{"compound": "slab model of the cubic HfO2 (111) surface (Fm-3m, free-standing, 5 cation layers)", "system": "after adsorption of 4 H2O per 44 Å² on each of the two surfaces", "method": "PBEsol on r2SCAN+rVV10 geometries", "remark": "not checked against measurements; the film left that phase as it relaxed, and what it became depends on the search; sensitive to the arrangement of H", "unsigned vacuum potential jump ΔV_vac between opposite faces [eV]": 0.00}
{"compound": "unsupported 6-cation-layer Hf0.5Zr0.5O2 (001) slab cleaved from the monoclinic P21/c phase", "system": "Hf/Zr in alternate layers, double-sided adsorption, 4 H2O per side, cell area 27 Å²", "method": "r2SCAN+rVV10", "remark": "not checked against measurements; some molecules are loosely bound and turn easily; sensitive to the arrangement of H", "unsigned vacuum potential jump ΔV_vac between opposite faces [eV]": 0.17, "ΔIP vs. bare film (bulk VBM reference, mean of both surfaces) [eV]": -0.90}
{"compound": "unsupported ZnO(100) film (NaCl structure, Fm-3m, 8 cation layers)", "system": "2×2 surface unit cell, area 36 Å², HF adsorbed on both sides, 2 on each", "method": "r2SCAN on r2SCAN+rVV10 geometries", "remark": "not checked against measurements; sensitive to the arrangement of H", "unsigned vacuum potential jump ΔV_vac between opposite faces [eV]": 0.01}